Ag$_{2}$Te$_{3}$S [Cc] was studied in PBEsol (remark: doubtful), where its Poisson's ratio (Hill average) equals 0.343 and its longitudinal speed of sound in a polycrystal equals 3.283 km/s. Pd$_{3}$Al [Pm-3m] was studied in PBEsol, where its Poisson's ratio (Hill average) equals 0.356, its longitudinal speed of sound in a polycrystal equals 5.201 km/s, its transverse speed of sound in a polycrystal equals 2.461 km/s and its elastic Debye temperature equals 340.0 K. Nb3Se [Pm-3n] was studied in PET-OMAD-S (machine-learned potential), where its Poisson's ratio (Hill average) equals 0.284, its longitudinal speed of sound in a polycrystal equals 5.473 km/s, its transverse speed of sound in a polycrystal equals 3.007 km/s and its elastic Debye temperature equals 391.1 K. Within r2SCAN, NiPt$_{2}$Ag$_{5}$ [Cmmm] is found to have a Poisson's ratio (Hill average) of 0.390, a longitudinal speed of sound in a polycrystal of 3.779 km/s, a transverse speed of sound in a polycrystal of 1.605 km/s and an elastic Debye temperature of 214.6 K. Within PBEsol, SrSnF$_{6}$ [Fm-3m] is found to have a Poisson's ratio (Hill average) of 0.333. Within r2SCAN, NaAg$_{3}$ZrSe$_{4}$ [P-43m] is found to have a Poisson's ratio (Hill average) of 0.357, a longitudinal speed of sound in a polycrystal of 3.020 km/s, a transverse speed of sound in a polycrystal of 1.422 km/s and an elastic Debye temperature of 157.0 K. B$_{4}$AsP$_{3}$ [P-43m] was studied in PBEsol, where its Poisson's ratio (Hill average) equals 0.142, its Vickers hardness (empirical estimate) equals 23.12 GPa, its longitudinal speed of sound in a polycrystal equals 10.05 km/s, its transverse speed of sound in a polycrystal equals 6.488 km/s and its elastic Debye temperature equals 924.8 K. Within HSE06, Ba$_{2}$RuAlO$_{6}$ [Fm-3m] (remark: not the ground state) is found to have a Poisson's ratio (Hill average) of 0.257, a longitudinal speed of sound in a polycrystal of 6.783 km/s, a transverse speed of sound in a polycrystal of 3.877 km/s and an elastic Debye temperature of 557.7 K. Within PBEsol, CaHfIrGa [F-43m] is found to have a Poisson's ratio (Hill average) of 0.310, a longitudinal speed of sound in a polycrystal of 4.292 km/s, a transverse speed of sound in a polycrystal of 2.252 km/s and an elastic Debye temperature of 290.0 K. Within PBEsol, Rb$_{2}$Al$_{2}$Se$_{3}$S [P1] is found to have a Poisson's ratio (Hill average) of 0.287, a longitudinal speed of sound in a polycrystal of 2.771 km/s, a transverse speed of sound in a polycrystal of 1.515 km/s and an elastic Debye temperature of 161.5 K. Ni$_{3}$Pd$_{3}$AgBi [Amm2] was studied in r2SCAN, where its Poisson's ratio (Hill average) equals 0.369, its longitudinal speed of sound in a polycrystal equals 4.281 km/s, its transverse speed of sound in a polycrystal equals 1.949 km/s and its elastic Debye temperature equals 266.9 K. Within PBEsol, Zr$_{3}$Al$_{2}$O [P4$_{1}$32] is found to have a Poisson's ratio (Hill average) of 0.243, a longitudinal speed of sound in a polycrystal of 6.737 km/s, a transverse speed of sound in a polycrystal of 3.926 km/s and an elastic Debye temperature of 511.6 K. MnFe$_{3}$PdNi$_{5}$ [Pmm2] was studied in PBEsol, where its Poisson's ratio (Hill average) equals 0.238, its longitudinal speed of sound in a polycrystal equals 4.902 km/s, its transverse speed of sound in a polycrystal equals 2.876 km/s and its elastic Debye temperature equals 423.6 K. Fe$_{2}$Pd$_{2}$Ni$_{5}$ [C2/m] was studied in PBEsol, where its Poisson's ratio (Hill average) equals 0.317, its longitudinal speed of sound in a polycrystal equals 5.779 km/s, its transverse speed of sound in a polycrystal equals 2.992 km/s and its elastic Debye temperature equals 440.1 K. Within MACE-MPA-0 (machine-learned potential), Sr3AlO [Pm-3m] is found to have a Poisson's ratio (Hill average) of 0.202, a longitudinal speed of sound in a polycrystal of 4.607 km/s, a transverse speed of sound in a polycrystal of 2.817 km/s and an elastic Debye temperature of 306.1 K. Within PBEsol, BaCuSi [P2$_{1}$3] is found to have a Poisson's ratio (Hill average) of 0.312, a longitudinal speed of sound in a polycrystal of 4.069 km/s, a transverse speed of sound in a polycrystal of 2.128 km/s and an elastic Debye temperature of 248.5 K. Within HSE06, Hf$_{3}$Pb [Pm-3m] is found to have a Poisson's ratio (Hill average) of 0.277, a longitudinal speed of sound in a polycrystal of 3.667 km/s, a transverse speed of sound in a polycrystal of 2.036 km/s and an elastic Debye temperature of 239.7 K. Within PBEsol, Y$_{3}$GeC [Pm-3m] is found to have a Poisson's ratio (Hill average) of 0.200, a longitudinal speed of sound in a polycrystal of 5.719 km/s, a transverse speed of sound in a polycrystal of 3.502 km/s and an elastic Debye temperature of 413.4 K. Na$_{2}$LiCoH$_{6}$ [Fm-3m] was studied in PBEsol, where its Poisson's ratio (Hill average) equals 0.174, its longitudinal speed of sound in a polycrystal equals 6.334 km/s, its transverse speed of sound in a polycrystal equals 3.979 km/s and its elastic Debye temperature equals 639.6 K. Within WC, alpha-Po is found to have a Poisson's ratio (Hill average) of 0.396. Within r2SCAN, Fe6In2SnPb3 [Imm2] (remark: not the ground state) is found to have a Poisson's ratio (Hill average) of 0.256, a longitudinal speed of sound in a polycrystal of 3.712 km/s, a transverse speed of sound in a polycrystal of 2.126 km/s and an elastic Debye temperature of 261.1 K. Fe$_{6}$In$_{2}$Sn$_{3}$Pb [Imm2] was studied in r2SCAN (remark: not the ground state), where its Poisson's ratio (Hill average) equals 0.236, its longitudinal speed of sound in a polycrystal equals 4.228 km/s, its transverse speed of sound in a polycrystal equals 2.485 km/s and its elastic Debye temperature equals 309.5 K. B1 YTe was studied in rev-vdW-DF2, where its Poisson's ratio (Hill average) equals 0.345, its longitudinal speed of sound in a polycrystal equals 3.945 km/s, its transverse speed of sound in a polycrystal equals 1.919 km/s and its elastic Debye temperature equals 208.5 K. Sb$_{4}$SiSe$_{7}$S [R3m] was studied in PBEsol, where its Poisson's ratio (Hill average) equals 0.411, its longitudinal speed of sound in a polycrystal equals 2.985 km/s, its transverse speed of sound in a polycrystal equals 1.160 km/s and its elastic Debye temperature equals 129.2 K. Within PET-OMat-S (machine-learned potential), TaAlCu$_{4}$ [F-43m] is found to have a Poisson's ratio (Hill average) of 0.386, a longitudinal speed of sound in a polycrystal of 4.697 km/s, a transverse speed of sound in a polycrystal of 2.025 km/s and an elastic Debye temperature of 286.7 K. Within PBEsol, CaP2 [P21/m] is found to have a Poisson's ratio (Hill average) of 0.297, a longitudinal speed of sound in a polycrystal of 5.586 km/s, a transverse speed of sound in a polycrystal of 3.003 km/s and an elastic Debye temperature of 371.6 K. fluorite-type CoSi2 [Fm-3m] was studied in SOGGA11, where its Poisson's ratio (Hill average) equals 0.337, its longitudinal speed of sound in a polycrystal equals 7.000 km/s, its transverse speed of sound in a polycrystal equals 3.467 km/s and its elastic Debye temperature equals 491.7 K. When CoSi2 (Fm-3m) is measured, the Debye temperature is 510 K. Within PBEsol, VCo3Se4 [P-43m] is found to have a Poisson's ratio (Hill average) of 0.353. Within PBEsol, Mo$_{3}$As [Pm-3n] is found to have a Poisson's ratio (Hill average) of 0.329, a longitudinal speed of sound in a polycrystal of 6.133 km/s, a transverse speed of sound in a polycrystal of 3.098 km/s and an elastic Debye temperature of 421.2 K. Within HSE06, LuCu$_{6}$O$_{8}$ [Fm-3m] is found to have a Poisson's ratio (Hill average) of 0.360. Within PBEsol, TaTcIrAl [F-43m] is found to have a Poisson's ratio (Hill average) of 0.280, a longitudinal speed of sound in a polycrystal of 5.653 km/s, a transverse speed of sound in a polycrystal of 3.127 km/s and an elastic Debye temperature of 423.3 K. Within PBEsol, Ti$_{5}$NbMo$_{4}$Co$_{2}$ [I4/mmm] is found to have a Poisson's ratio (Hill average) of 0.377, a longitudinal speed of sound in a polycrystal of 5.742 km/s, a transverse speed of sound in a polycrystal of 2.549 km/s and an elastic Debye temperature of 350.1 K.